[DFT (PBEsol)] YGaF6 in Fm-3m, +1% biaxial strain in the (001) plane: total (electronic + ionic) dielectric constant = 6
[rev-vdW-DF2] Cu3Au-type TiIr₃, +2% biaxial strain in the (001) plane (remark: without LO-TO splitting): highest optical phonon frequency at Γ = 208 cm-1
[DFT (PBEsol)] cubic SrAg₄In in F-43m, on the lattice of SrPt4In: DOS within ~0.2 eV of EF = 0.455 states/eV per atom, direction-averaged ωp = 4.912 eV, direction-averaged ρλ = 13.21 10⁻¹⁶ Ω m²
[hybrid DFT (HSE06)] orthorhombic Ba₂GeSe₄ in Ama2, -2.4% biaxial strain in the (001) plane: theoretical lowest direct band-gap energy E_dir = 2.781 eV
[DFT (PBEsol)] hexagonal Cd₂LaZn₃ in P6/mmm, on the lattice of Mg2LaZn3: c-axis resistivity scaling figure of merit (ρ0λ) = 13.60 10⁻¹⁶ Ω m²
[DFT (r2SCAN)] trigonal CsZnBiF₆ in P312, -1.5% biaxial strain in the (10-10) plane (remark: without LO-TO splitting): highest optical phonon frequency at Γ = 438 cm-1
[vdW-DF2] hexagonal Mg₃BN₃: theoretical band-gap energy = 1.5 eV
[RPA@r2SCAN] monoclinic AsSBr in P2₁/m: formation energy from the elements = -0.4 eV per atom
[DFT (PBEsol)] cubic HfIrCu₄ in F-43m: theoretical band-gap energy = 0.0 eV
[PET-MAD-S 1.6 (machine-learned potential)] tetragonal Y₃Au₂Ga in P4/mmm: incompressibility = 73 GPa
[DFT-LDA] zinc-blende CdS: theoretical lowest direct band-gap energy E_dir = 0.860 eV [observed: band gap 2.42 eV (sphalerite, 298 K)]
[DFT (PBEsol)] Ba2SiS4 in P21/m, on the lattice of Sr2SiS4: theoretical lowest direct band-gap energy E_dir = 2.700 eV
[rVV10] Pt2Se3Te in P3m1 (remark: without LO-TO splitting): highest optical phonon frequency at Γ = 200 cm-1
[DFT-LDA] B4N3P in P3m1: volume = 7 Å3/atom
[HISS] rhombohedral Sc₃Bi₂ in R-3m: theoretical band-gap energy = 0.0 eV
[HSEsol] 1T-PtS₂: theoretical band-gap energy = 1.1 eV [observed: band gap 0.95 eV (layer-type structure)]